Computed values

PBEsol run on La5As4Bi in I4/mmm, -3% uniaxial strain along [110] finished: calculated band gap = 0.0 eV
HSEsol run on AgY4Mg3 in #123, cell parameters taken from Mg3La4Ag finished: calculated band gap = 0.0 eV
HSE06 run on SnSr3Te4 in #25, +2% [001] uniaxial strain, lateral dimensions fixed finished: calculated band gap = 1.3 eV
PBEsol+D3(BJ) run on Ag4Sn in C2/m finished: calculated band gap = 0.0 eV
PBEsol+DMFT run on Pt2Ni9Ge in P4/mmm finished: calculated band gap = 0.0 eV
HSE06 run on Au2AsPS8 in P-4 finished: calculated band gap = 1.4 eV
HSE06 run on Al2IrCoBe8 in #115, uniaxial strain ε = +0.5% along [100] (remark: doubtful: the k-points may have missed a band edge, or a crossing of bands) finished: calculated band gap = 0.7 eV
LC-ωPBE run on GeCl3F3Si in #12 finished: calculated band gap = 12.0 eV
HSE06 run on MgCd5Se6 in P-62m, on the lattice of Ca5MgSe6 finished: calculated band gap = 0.6 eV
DD-PBE0 run on C12H10Cl2HgN2O4 in P-1 finished: calculated band gap = 5.2 eV
r2SCAN+rVV10 run on Al5GaN5Sb in #156, ε_biax = +2.25% in the (0001) plane finished: calculated band gap = 0.0 eV
rev-vdW-DF2 run on Nb2MoWSe8 in Pm, +1% biaxial strain in the (001) plane finished: calculated band gap = 0.0 eV